DFT (PBE) predicts that CuFeMn6 (#200) (remark: doubtful) has a frequency of the lowest Γ-point optical mode (negative values denote imaginary frequencies) of 135.2 1/cm.